First-principles data

formula  case  functional  remark  result
nitrogen adatom layer on the RuAl(110) surface exposing both aluminum and ruthenium  1.01 nm² cell  r2SCAN+rVV10//rev-vdW-DF2  not checked against measurements; the slab's lower magnetic state isn't used  average formation energy per adsorbate at a coverage of 1.0 nm⁻², relative to gas-phase N2 -1.06 eV; average formation energy per adsorbate at a coverage of 3.9 nm⁻², relative to gas-phase N2 -0.98 eV; average formation energy per adsorbate at a coverage of 5.9 nm⁻², relative to gas-phase N2 -0.74 eV; average formation energy per adsorbate at a coverage of 7.9 nm⁻², relative to gas-phase N2 -0.57 eV
an adlayer of atomic H on Al-terminated D023-ZrAl3(110)  1.47 nm² cell  rev-vdW-DF2  not checked against measurements; the surface itself rearranges  average formation energy per adsorbate at a coverage of 23.8 nm⁻², relative to gas-phase H2 -0.02 eV
an adlayer of OH on Al/Cu-terminated η2-CuAl(001) (axes b < c < a)  1.23 nm² cell  optB88-vdW//rev-vdW-DF2  not checked against measurements; the surface itself rearranges; lies above a mixture of thinner and denser layers in rev-vdW-DF2  mean reaction energy per adsorbate for forming the adlayer from H2O(g) and H2(g), at 2.4 nm⁻² -1.61 eV
surface-bound NH2 on the (100) facet of rhodium  1.16 nm² cell  rev-vdW-DF2  -  mean reaction energy per adsorbate for forming the adlayer from NH3(g) and H2(g), at 11.2 nm⁻² -0.24 eV; mean reaction energy per adsorbate for forming the adlayer from NH3(g) and H2(g), at 12.0 nm⁻² -0.14 eV; mean reaction energy per adsorbate for forming the adlayer from NH3(g) and H2(g), at 13.8 nm⁻² 0.01 eV